KLi$_2$As (space group R3m, no. 160)
functional: r²SCAN
calculated band gap: 0.60 eV

TiNbZn$_2$ (space group P4/mmm, no. 123), +2% strain along [100], no Poisson relaxation
functional: PBEsol
density of states within about 0.2 eV of the Fermi level: 0.685 states/eV per atom
mean Fermi velocity: 3.765 10⁵ m/s
energy relative to the unstrained cell: 3.802 meV/atom
uniaxial stress, positive in tension: 3.942 GPa